First-principles data

## GeBi2Te4 in #166, two-dimensional structure, 1L
DFT-LDA results
computed direct gap Eg,dir: 1.117 eV
experimental value: bulk GeBi2Te4 (R-3m): band gap = 0.2 eV (0 K)

## InAl2P2As in #44, (100) surface, 4.0 Å thick
HSE06@PBE results
computed direct gap Eg,dir: 2.761 eV

## trigonal tellurium, (0001) surface, 5.9 Å thick
GGA-PBE results
computed direct gap Eg,dir: 1.024 eV
experimental value: bulk Te (hexagonal, P3121): band gap = 0.33 eV

## sphalerite-type cadmium telluride, (110) surface, 4.6 Å thick
HSE06@PBE results
computed direct gap Eg,dir: 2.677 eV
experimental value: bulk CdTe (sphalerite, F-43m): band gap = 1.5 eV (at Γ)